{"compound": "As2Se3", "space_group": "C2/m, monoclinic", "system": "point defect Y_As, 4i Wyckoff site, 6 Se neighbours, mean distance 2.68 Å", "method": "r2SCAN+rVV10", "Bader charge of the Y atom (defect charge 0) [e]": 1.91}
{"compound": "clean bixbyite Y2O3(111)", "system": "top Y atom (originally bonded to 5 O) carrying 3 hfac (the surface has 3 H on its O atoms), lateral cell area of 1.94 nm²", "method": "r2SCAN+rVV10", "remark": "a state may be metastable", "Bader charge of the Y atom [e]": 2.22, "total Bader charge of the ligands [e]": -2.79, "outward displacement of the Y atom [Å]": 0.04, "length of the Y atom's shortest bond to the surface [Å]": 2.13, "number of the Y atom's remaining bonds to the surface": 4}